Simulation summary

With DFT (r2SCAN), we obtain for Mo self-diffusion along the coincidence interface of Mo(110) with Ti(0001) (15:14 lattice match, 0.4° rotation, strains of 1.4% and -0.6% in Ti) (remark: this method missed its lab check; an idealized interface; may depend on the cell's width; metastable, as the host can rebuild around the defect; the interface's composition is only metastable; not relaxed in its magnetic state) a Mo self-interstitial atom formation energy of -0.82 eV.
With DFT (r2SCAN), we obtain for Mo self-diffusion along the coincidence interface of Mo(110) with Ru(0001) (matched at 15:16 surface cells, rotated by 24.7°, Ru strained by 3% and 0.9%) (remark: this method missed its lab check; an idealized interface; metastable, as the host can rebuild around the defect) a Mo self-interstitial atom formation energy of 3.44 eV.